Computed values

* Pt3In (I4/mmm), +2.4% uniaxial strain along [110]: GGA-PBEsol density of states within about 0.2 eV of the Fermi energy 0.880 states/eV per atom, ⟨vF⟩ 3.277 10⁵ m/s, strain energy per atom 3.700 meV/atom, σ (uniaxial, tension positive) 2.837 GPa
* 211 MAX phase vanadium aluminium carbide: EV93 density of states within about 0.2 eV of the Fermi energy 0.559 states/eV per atom
* FeRuPtAu5 (Pmm2): HSE density of states within about 0.2 eV of the Fermi energy 0.317 states/eV per atom, spin polarization near the Fermi level -33.70 %, largest on-site spin moment 3.619 Bohr magnetons
* Ta5Mn4Ni (P4/mmm, no. 123): MS1 density of states within about 0.2 eV of the Fermi energy 0.602 states/eV per atom
* A15 Ta3Au, uniaxially strained by -1.2% along [110]: TASK density of states within about 0.2 eV of the Fermi energy 1.204 states/eV per atom
* WOS (P4/nmm, no. 129): PBEsol+SOC density of states within about 0.2 eV of the Fermi energy 0.482 states/eV per atom
* AgCu3Al6 (P3m1), on the lattice of CoCu3Al6: WC density of states within about 0.2 eV of the Fermi energy 0.230 states/eV per atom
* Hf3Zr2C4N (R3m, no. 160), at the lattice parameters of Hf3V2C4N: r²SCAN density of states within about 0.2 eV of the Fermi energy 0.139 states/eV per atom
* CaRuSi3 (Cmmm, no. 65): optB86b-vdW density of states within about 0.2 eV of the Fermi energy 0.469 states/eV per atom
* ReO3 (P6/mmm), on the lattice of WO3: HSE density of states within about 0.2 eV of the Fermi energy 0.166 states/eV per atom, ⟨vF⟩ 8.726 10⁵ m/s
* U2Nb (P6/mmm, no. 191): HSE density of states within about 0.2 eV of the Fermi energy 0.989 states/eV per atom, ⟨vF⟩ 3.402 10⁵ m/s
* half-Heusler HoNiBi: LDA+U density of states within about 0.2 eV of the Fermi energy 2.386 states/eV per atom, ⟨vF⟩ 1.204 10⁵ m/s, spin polarization near the Fermi level -68.42 %, largest on-site spin moment 3.354 Bohr magnetons
* niobium(II) oxide (Pm-3m, no. 221): SCAN density of states within about 0.2 eV of the Fermi energy 0.329 states/eV per atom
* Zr3PtNiCuAl3 (P-6): HISS density of states within about 0.2 eV of the Fermi energy 0.355 states/eV per atom
* bcc elemental lead: r²SCAN density of states within about 0.2 eV of the Fermi energy 0.569 states/eV per atom, ⟨vF⟩ 13.64 10⁵ m/s
* TiVAs (P-62m, no. 189), at the lattice parameters of TiCrAs: GGA-PBEsol density of states within about 0.2 eV of the Fermi energy 1.126 states/eV per atom, spin polarization near the Fermi level -23.54 %, largest on-site spin moment 0.529 Bohr magnetons
* ordered Al0.5Ga0.5 (R-3m, no. 166), ε_biax = -1.5% in the (0001) plane: GGA-PBEsol density of states within about 0.2 eV of the Fermi energy 0.402 states/eV per atom, ⟨vF⟩ 13.94 10⁵ m/s
* Mo2SnB (R3m, no. 160), at the lattice parameters of Mo2SnC: r²SCAN density of states within about 0.2 eV of the Fermi energy 0.567 states/eV per atom, ⟨vF⟩ 4.229 10⁵ m/s
* Nb2Co3Cu (R-3m, no. 166), ε_biax = +1% in the (10-10) plane: r²SCAN density of states within about 0.2 eV of the Fermi energy 1.268 states/eV per atom, strain energy per atom 3.413 meV/atom, mean in-plane stress (negative in compression) 4.261 GPa
* Co3Ni (Pm-3m, no. 221), pressurized to 8 GPa: optB86b-vdW+SOC density of states within about 0.2 eV of the Fermi energy 1.061 states/eV per atom, largest on-site spin moment 1.591 Bohr magnetons, maximum absolute m_orb over all atomic sites 0.066 Bohr magnetons
* IrTi4Al5 (P4/mmm, no. 123): HSEsol density of states within about 0.2 eV of the Fermi energy 0.543 states/eV per atom
* V5Ru3 (P4/mmm, no. 123): vdW-DF3-opt2 density of states within about 0.2 eV of the Fermi energy 1.107 states/eV per atom
* PrRhNiSnSb (P4/nmm, no. 129): WC density of states within about 0.2 eV of the Fermi energy 3.494 states/eV per atom, spin polarization near the Fermi level 82.88 %, largest on-site spin moment 2.045 Bohr magnetons
* Ag3Sn (P63/mmc, no. 194): LDA density of states within about 0.2 eV of the Fermi energy 0.277 states/eV per atom
* YNbGe (I4/mmm, no. 139): vdW-DF3-opt2 density of states within about 0.2 eV of the Fermi energy 1.134 states/eV per atom
* V2Mn3Al (P4/mmm, no. 123): GGA-PBEsol density of states within about 0.2 eV of the Fermi energy 0.810 states/eV per atom, spin polarization near the Fermi level -76.16 %, largest on-site spin moment 0.972 Bohr magnetons
* VNb7 (P4/mmm, no. 123): TPSS density of states within about 0.2 eV of the Fermi energy 1.603 states/eV per atom
* Ba2AuIn7 (P-4m2): MS0 (remark: doubtful) density of states within about 0.2 eV of the Fermi energy 0.331 states/eV per atom
* V4TiC5 (R-3m, no. 166), ε_biax = -2% in the (0001) plane: GGA-PBEsol density of states within about 0.2 eV of the Fermi energy 0.421 states/eV per atom, strain energy per atom 15.14 meV/atom, mean in-plane stress (negative in compression) -14.06 GPa
* YScTi2V2Ir4 (C222, no. 21), ε_biax = -3% in the (001) plane: GGA-PBEsol density of states within about 0.2 eV of the Fermi energy 0.660 states/eV per atom, strain energy per atom 25.32 meV/atom, mean in-plane stress (negative in compression) -7.618 GPa
* Mg4CoPd2Ag (R-3m, no. 166): r²SCAN (remark: not the ground state) density of states within about 0.2 eV of the Fermi energy 0.332 states/eV per atom, spin polarization near the Fermi level 1.25 %, largest on-site spin moment 1.741 Bohr magnetons
* WRe2S4Se2 (P-6m2, no. 187): LDA density of states within about 0.2 eV of the Fermi energy 0.653 states/eV per atom